{"compound": "BeCdGe2As4", "space_group": "I-4", "method": "r2SCAN", "ρ [g/cm3]": 5.24, "E_hull (compound itself excluded from the hull) [meV per atom]": 39, "cohesive energy per atom [eV atom⁻¹]": 3.17}
{"compound": "RbBi4Cu3W8O32", "space_group": "P-1, #2", "method": "r2SCAN", "ρ [g/cm3]": 7.79, "E_hull (compound itself excluded from the hull) [meV per atom]": 64, "cohesive energy per atom [eV atom⁻¹]": 5.59}
{"compound": "Ge3P4", "space_group": "P-43m, #215", "method": "r2SCAN+rVV10", "ρ [g/cm3]": 4.03, "E_hull (compound itself excluded from the hull) [meV per atom]": 35, "cohesive energy per atom [eV atom⁻¹]": 3.75}
{"compound": "α-ScO(OH)", "space_group": "Pnma", "method": "r2SCAN+rVV10", "ρ [g/cm3]": 3.31, "E_hull (compound itself excluded from the hull) [meV per atom]": -8, "cohesive energy per atom [eV atom⁻¹]": 5.93, "measured": "ScO(OH) (orthorhombic, Cmcm): density 3020 kg/m³"}
{"compound": "GeSi7", "space_group": "I213", "method": "r2SCAN", "ρ [g/cm3]": 2.74, "E_hull (compound itself excluded from the hull) [meV per atom]": 3, "cohesive energy per atom [eV atom⁻¹]": 4.57}
{"compound": "Ti3C2As", "space_group": "P63/mmc", "method": "r2SCAN", "ρ [g/cm3]": 5.51, "E_hull (compound itself excluded from the hull) [meV per atom]": -5, "cohesive energy per atom [eV atom⁻¹]": 6.37, "DOS at the Fermi level [per eV per atom]": 0.57}
{"compound": "HfZr3Si2", "space_group": "Fmm2", "method": "r2SCAN+rVV10", "ρ [g/cm3]": 7.39, "cohesive energy per atom [eV atom⁻¹]": 6.54, "DOS at the Fermi level [per eV per atom]": 0.429}
{"compound": "Au4ZnIn2Sn3", "space_group": "P3m1, #156", "method": "r2SCAN", "ρ [g/cm3]": 10.52, "E_hull (compound itself excluded from the hull) [meV per atom]": 88, "cohesive energy per atom [eV atom⁻¹]": 3.08, "DOS at the Fermi level [per eV per atom]": 0.35}
{"compound": "BiBr2F", "space_group": "Immm, #71", "method": "r2SCAN+rVV10", "ρ [g/cm3]": 5.46, "E_hull (compound itself excluded from the hull) [meV per atom]": 60, "cohesive energy per atom [eV atom⁻¹]": 2.97}
{"compound": "Sr15MgNb8O24N8", "space_group": "Cm, #8", "method": "r2SCAN", "ρ [g/cm3]": 5.20, "E_hull (compound itself excluded from the hull) [meV per atom]": 36, "cohesive energy per atom [eV atom⁻¹]": 5.98}
{"compound": "Sc5Si2Sb2", "space_group": "Cmce, #64", "method": "r2SCAN", "ρ [g/cm3]": 4.50, "cohesive energy per atom [eV atom⁻¹]": 4.82, "DOS at the Fermi level [per eV per atom]": 0.719}
{"compound": "Gd2RhSi3", "space_group": "P6/mmm, #191", "method": "r2SCAN", "ρ [g/cm3]": 7.10, "E_hull (compound itself excluded from the hull) [meV per atom]": -22, "cohesive energy per atom [eV atom⁻¹]": 5.54, "DOS at the Fermi level [per eV per atom]": 0.34}
{"compound": "Mg18Zn8TiO27", "space_group": "R-3m, #166", "method": "r2SCAN", "ρ [g/cm3]": 4.66, "E_hull (compound itself excluded from the hull) [meV per atom]": 84, "cohesive energy per atom [eV atom⁻¹]": 4.81}
{"compound": "Sr2Y2O5", "space_group": "Cmcm, #63", "method": "r2SCAN", "ρ [g/cm3]": 5.16, "E_hull (compound itself excluded from the hull) [meV per atom]": 42, "cohesive energy per atom [eV atom⁻¹]": 6.33}
{"compound": "RbNaCdO2", "space_group": "C2/c", "method": "r2SCAN+rVV10", "ρ [g/cm3]": 4.76, "E_hull (compound itself excluded from the hull) [meV per atom]": -15, "cohesive energy per atom [eV atom⁻¹]": 3.15}
{"compound": "TiSn(BO3)2", "space_group": "R-3", "method": "r2SCAN+rVV10", "ρ [g/cm3]": 4.29, "E_hull (compound itself excluded from the hull) [meV per atom]": 69, "cohesive energy per atom [eV atom⁻¹]": 6.35}